The (001) surface of Fe$_5$Al$_6$ (Immm) was studied in r²SCAN, where its E$_{vac}$ − E$_F$ equals 4.4 eV.
Within r²SCAN, Nb$_2$In$_2$C (P6$_3$/mmc) is found to have a ΔH$_f$ of -0.4 eV/atom.
Within r²SCAN, La$_4$FeIr$_5$ (C2) is found to have an average volume per atom of 22 Å³/atom.
The (20-1) surface of Tl$_3$CdBr$_2$Cl$_3$ (C2/m) was studied in r²SCAN+rVV10, where its specific surface energy equals 0.3 J/m².
Within r²SCAN, KBa$_3$BiZn$_2$Ge$_3$O$_{14}$ (P2$_1$) (element: O, face: (0 0 1)) is found to have a formation energy of a surface O vacancy of 0.58 eV.
Within r²SCAN, $\mathrm{H_{i}}$ in Ru$_3$Ir$_2$ZnSi$_4$ (R-3m) is found to have a change in the cell's net magnetic moment due to a single hydrogen interstitial of 0.00 μB.
The (10-10) surface of YZrRe$_3$Os (P6$_3$mc) was studied in r²SCAN, where its specific surface energy equals 2.5 J/m².
Within r²SCAN+rVV10, MgGe4Se5 (R-3m) is found to have an average volume per atom of 22 Å³/atom.
Ag2BiF5 (Pnma) was studied in HSE06, where its ΔH$_f$ equals -1.8 eV/atom.
RbHf$_4$Ta$_2$N$_9$ (P-1) was studied in r²SCAN, where its magnetic moment equals 0.0 μB/atom.
Within r²SCAN+D4, KLa7Pt2Rh2Te6 (P-3m1) is found to have a density ρ of 7.12 g cm⁻³, an E$_{compound}$ − E$_{competing}$ phases of 47 meV atom⁻¹ and a D(E$_F$) of 0.50 per eV per atom.
Mo$_4$MnSiB$_2$ (I4/mcm) was studied in r²SCAN, where its bulk modulus B$_0$ equals 265 GPa.
Ac$_4$Be$_3$O$_9$ (P2$_1$) was studied in r²SCAN, where its electron self-trapping energy equals 0.29 eV and its depth of the electron polaron state below the conduction band minimum equals 1.51 eV.
SrLaTa$_4$N$_8$ (Amm2) was studied in r²SCAN, where its average volume per atom equals 12 Å³/atom.
Within r²SCAN, MoBe$_2$ (Fd-3m) is found to have a √⟨v_F²⟩ of 5.51 10⁵ m/s, an a-axis plasma frequency of 3.35 eV, an unscreened plasma frequency along b of 3.35 eV and a c-axis plasma frequency of 3.35 eV.
perovskite YGaO3 (Pnma) was studied in r²SCANh, where its average volume per atom equals 11 Å³/atom.
Within r²SCAN, the (211) surface of MgFe$_2$Ir$_4$Be (I4$_1$/amd) is found to have a specific surface energy of 2.6 J/m².
Within r²SCAN, Zr2Mn3Si (P63/mmc) is found to have an average volume per atom of 16 Å³/atom.
Within r²SCAN, the (103) surface of TiNi$_2$Si$_2$ (I4/mmm) is found to have an E$_{vac}$ − E$_F$ of 4.5 eV.
Within r²SCAN+D4, Ta5O11Cl2 (Amm2) is found to have an average volume per atom of 16 Å³/atom.
Within r²SCAN, 2Ha-TaSe$_2$ is found to have a maximum magnetic moment on an individual atom of 0.41 μB, a saturation magnetisation μ_0M_s of 0.00 T and an energy of the lowest non-ferromagnetic order relative to the ferromagnetic state of -25.8 meV per magnetic atom.
Within r²SCAN, NiCo4Te4 (P-1) is found to have an average volume per atom of 19 Å³/atom.
Within r²SCAN, the (0001) surface of Ta$_3$B$_4$As (P-6m2) (remark: on the Ta side of (0001), with the saddle 0.34 eV below the gas) is found to have a H$_2$O dissociation barrier starting from the gas-phase molecule at the r2SCAN level of 0.00 eV.
LaAgTa$_2$O$_7$ (Imma) (ion: O, by: vacancy, directions: 1) was studied in a search for hops corrected in HSE06 (with a learned potential, which alone relaxed some or all structures) (remark: here with no correction for the supercell's size), where its E$_m$(V_O) along the lowest-barrier path (HSE06) equals 2.46 eV.
Within r²SCAN, Ni$_5$Al$_4$As$_2$ (P-3m1) is found to have an average volume per atom of 14 Å³/atom.
Li3OF (Pm-3m) was studied in r²SCAN, where its ΔH$_f$ equals -2.0 eV/atom.
Within r²SCANh, NaBa$_{23}$W$_7$TcO$_{48}$ (F-43m) is found to have an average volume per atom of 17 Å³/atom.
Within the study of adsorption in HSE06+D4 (starting from r²SCAN's structures), the (021) surface of La$_2$Pd$_4$Ga$_3$ (Cmce) is found to have a H* adsorption energy ΔE$_{ads}$ (hybrid DFT, HSE06+D4) of -0.73 eV, a ΔE$_{ads}$(CO) at the HSE06-D4 level of -1.59 eV and a difference in adsorption energies (H minus CO) at the HSE06-D4 level of 0.87 eV.
ZrSnGe (Cmcm) was studied in r²SCAN, where its shear modulus G equals 59 GPa and its modulus of elasticity equals 149 GPa.
GdGe₃₉PSe₈S₃₁ (P1) was studied in r²SCAN, where its average volume per atom equals 23 Å³/atom.
Within r²SCAN+U, CaCoAs2O7 (P21/c) is found to have a bulk modulus B$_0$ of 82 GPa.
Ti$_2$TaAl (I4/mmm) was studied in r²SCAN, where its magnetic moment equals 0.0 μB/atom.